Calculated properties

intermetallic V7Cr [I4/mmm], ε_biax = -1.5% in the (001) plane by r2SCAN meta-GGA → strain normal to the (001) plane 1.568 %
LaSH [P-6m2] by r2SCAN meta-GGA → formation energy -1.8 eV/atom
NaLiBe2P2 [P-3m1] by LC-ωPBE → calculated band gap 6.7 eV
In5GaN2Bi4 [C2] by r2SCAN meta-GGA (remark: doubtful) → density of states within about 0.4 eV of the Fermi level 0.361 states/eV per atom
α-hafnium nitride bromide by HSE06+D3(BJ) → calculated band gap 3.3 eV
pyrite-type platinum dibismuthide by DFT-LDA → density of states within about 0.4 eV of the Fermi level 0.358 states/eV per atom
ZrHfCN [I-4m2] by MACE-MPA-0 (machine-learned potential) → elastic constant C44 174.2 GPa, Poisson's ratio (Hill average) 0.226, longitudinal speed of sound in a polycrystal 7.277 km/s, transverse speed of sound in a polycrystal 4.331 km/s, elastic Debye temperature 618.9 K
intermetallic NiRh2 [I4/mmm] by r2SCAN meta-GGA → density of states within about 0.2 eV of the Fermi level 1.541 states/eV per atom, mean Fermi velocity 3.766 10⁵ m/s, Drude plasma energy (mean over directions) 7.935 eV, Drude plasma energy (in the basal plane) 7.895 eV, Drude plasma energy (along c) 8.014 eV, resistivity times mean free path, ρλ (mean over directions) 3.794 10⁻¹⁶ Ω m²
CdZnHg2Se3Te [Cm] by DFT (PBEsol) → volume 28 Å³/atom
lithium calcium zinc fluoride (LiCaZnF6) [P312] by PET-MAD-S 1.6 (machine-learned potential) → shear modulus (Hill average) 33.91 GPa, Young's modulus (Hill average) 86.81 GPa, elastic constant C11 106.6 GPa, elastic constant C12 44.58 GPa, elastic constant C13 47.78 GPa, elastic constant C33 98.44 GPa
Mg2ZnCdSn2O8 [Imm2] by DFT (PBEsol) → volume 12 Å³/atom
Cd2SO [P-4m2] by DFT (PBEsol) → highest zone-centre vibration of the computed cell 399.9 cm⁻¹